Calculated properties

Fe2PtNi (space group Pmmm), +2.4% uniaxial strain along [010] by DFT (PBEsol) => total magnetic moment per atom 1.58 μ_B/atom
AlRu (space group Pm-3m), on the lattice of HfRu by revPBE => DOS near EF (about ±0.2 eV) 1.148 states/eV per atom, mean magnitude of the group velocity on the Fermi surface 4.077 10⁵ m/s, modulus of rigidity (Hill average) 47.13 GPa, E_VRH 111.0 GPa, elastic stiffness coefficient c11 112.8 GPa, elastic stiffness coefficient c12 29.79 GPa [measured: unstrained AlRu (B2, Pm-3m): Young's modulus = 267 GPa]